BaCa2Se3 [P-3m1] / r²SCAN+rVV10 / energy above the hull (EAH): 37 meV/atom / E_coh: 4.78 eV per atom / density ρ: 4.34 g/cm³
C4H17N2O12P3Zn2 [Pc] / r²SCAN+rVV10 / hole DOS mass mdh: 12 mₑ / valence band effective density of states Nv at 300 K: 1.1e+21 cm⁻³ / energy offset between the first and second valence bands: 0.00 eV